SrIr2As2 [I4/mmm], (001) surface, ending in half a plane of Sr over As / r2SCAN meta-GGA / tensile surface stress averaged over directions 0.6 N/m
SrMg2As2 [P-3m1, #164], (0001) face, top layer Mg, then As / r2SCAN+rVV10 / tensile surface stress averaged over directions 0.8 N/m
Ti6C3N2 [C2/m, #12], (0 0 1) face, top layer half a plane of N, then 3 Ti / r2SCAN meta-GGA / tensile surface stress averaged over directions 0.0 N/m
BaRh2Si9 [C2/c, #15], (0 0 1) face, top layer Si, then 2 Si / r2SCAN meta-GGA / tensile surface stress averaged over directions -0.2 N/m
CuAs2O6 [C2/c], (100) surface, ending in O over O, As and O / r2SCAN meta-GGA / tensile surface stress averaged over directions 0.3 N/m
Mg3RuPd2Sn3 [P-62m, #189], (10-10) face, top layer Mg, then Pd / r2SCAN meta-GGA / tensile surface stress averaged over directions 1.7 N/m
rhombohedral YOF [R-3m], (0001) surface, ending in F over Y / r2SCAN meta-GGA / tensile surface stress averaged over directions 2.1 N/m
UPt4Au [F-43m, #216], (1 0 0) face, top layer half a plane of Au, then 2 Pt / r2SCAN meta-GGA / tensile surface stress averaged over directions 1.5 N/m
MgGaN [P4/nmm], (110) surface, ending in MgGaN over MgGaN / r2SCAN meta-GGA / tensile surface stress averaged over directions 2.9 N/m
triclinic Chevrel phase EuMo6S8, (1 -1 0) face, top layer half a plane of S, then S / r2SCAN meta-GGA / tensile surface stress averaged over directions 0.7 N/m
Zr2NiAl3 [R-3m, #166], (01-12) face, top layer half a plane of Al, then Zr / r2SCAN meta-GGA / tensile surface stress averaged over directions 2.4 N/m
SrRh2F11 [I4/mcm, #140], (1 1 2) face, top layer F, then 2 F, 2 F and Rh / r2SCAN meta-GGA / tensile surface stress averaged over directions 0.8 N/m
PtAgB [R-3m, #166], (10-11) face, top layer Ag, then B / r2SCAN meta-GGA / tensile surface stress averaged over directions 1.2 N/m
tetragonal TlS [I4/mcm, #140], (1 0 0) face, top layer S, then 2 Tl / r2SCAN+rVV10 / tensile surface stress averaged over directions 0.1 N/m
Zn(N3)2 [P2_1/c, #14], (0 0 1) face, top layer N, then N, N (out of 3 N), N, 2 N (out of 3 N), Zn and N / r2SCAN+rVV10 / tensile surface stress averaged over directions 0.2 N/m
Ag2PdF6 [P42/mnm], (001) surface, ending in Ag over 2 F / r2SCAN meta-GGA / tensile surface stress averaged over directions 0.1 N/m
antifluorite Rh2As, (1 0 0) face, top layer half a plane of As, then 2 Rh / r2SCAN meta-GGA / tensile surface stress averaged over directions 1.0 N/m
In6Bi [R-3, #148], (11-20) face, top layer In, then In and In / r2SCAN meta-GGA / tensile surface stress averaged over directions 0.0 N/m
α-VIr [Cmmm, #65], (0 1 0) face, top layer half a plane of V, then Ir / r2SCAN meta-GGA / tensile surface stress averaged over directions 1.5 N/m
Y4ScRh5 [P4/mmm], (001) surface, ending in half a plane of Rh over Y, Rh, Y, Rh and Sc / r2SCAN meta-GGA / tensile surface stress averaged over directions -1.3 N/m
Sc4SbS3 [P6_3/mmc, #194], (10-12) face, top layer Sb, then half a plane of Sc, ScS, half a plane of Sc, Sc and S / r2SCAN meta-GGA / tensile surface stress averaged over directions 0.7 N/m
Y8CoIn3 [P6_3mc, #186], (10-10) face, top layer 2 Y, then Y / r2SCAN meta-GGA / tensile surface stress averaged over directions 1.9 N/m
LaY5S6 [C2/m, #12], (1 0 -1) face, top layer LaY5S6, then LaY5S6 / r2SCAN meta-GGA / tensile surface stress averaged over directions 1.9 N/m
LaRh2Ga2 [P4/nmm, #129], (1 1 2) face, top layer RhGa, then La2Rh2Ga2 / r2SCAN meta-GGA / tensile surface stress averaged over directions 1.2 N/m